Simulation summary

With HSE12, we obtain for Cu3AsSe3S (#160) a density of electronic states g(E) within roughly 0.4 eV on either side of the Fermi level of 0.155 states/eV per atom and an excess enthalpy over a mechanical mixture of P-43m Cu3AsS4 and P-43m Cu3AsSe4 of 4.919 meV per atom. Calculations on TaVN2 (P321) with r²SCAN+SOC yield a density of electronic states g(E) within roughly 0.4 eV on either side of the Fermi level of 0.265 states/eV per atom.